DFT results

Q: What does EAM (force field) give for monoclinic Co$_{2}$CuAl$_{3}$ (space group C2/m, No. 12) (remark: doubtful: it relaxed to a cell whose proportions differ from the given one's by over 8%)?
A: The Voigt–Reuss–Hill shear modulus is 38.10 GPa and the modulus of elasticity (Hill average) is 100.5 GPa.

Task: estimate the MACE-MPA-0 (machine-learned potential) result for A-type Lu$_{2}$O$_{3}$ (space group P$\bar{3}$m1, No. 164).
Answer: Voigt–Reuss–Hill shear modulus 55.12 GPa, modulus of elasticity (Hill average) 148.8 GPa, C$_{11}$ 283.4 GPa, C$_{12}$ 157.4 GPa, C$_{13}$ 107.5 GPa and C$_{33}$ 210.5 GPa
Experiment gives Lu2O3 (Ia-3) a Young's modulus of 200 GPa (ceramic). Experiment gives Lu2O3 (Mn2O3 type, Ia-3) a shear modulus of 69.31 GPa (polycrystal, 293 K, 96% dense, resonance).